Computed values

Compound; Symmetry; Case; Theory; Remark; Result
ordered Si0.5Ge0.5; No. 44; S substituting for Ge (S_Ge) (next to 4 Si), substituted fraction x = 1/16; DFT (PBEsol); doubtful; substitution energy 1.0 eV
Sc4RuIr3; I4/mmm; neutral Ru-on-Ir antisite (site 2 of 2), 32-atom cell, from the pure elements; DFT (r2SCAN); -; defect formation energy 1.0 eV
BaRh2Zn; R-3m; (11-20) surface, 8.8 Å film; HSEsol; -; work function 3.3 eV
AuSnSb; P213; -; DFT-LDA; doubtful: it includes the strain energy of another functional's geometry; energy of formation -0.1 eV per atom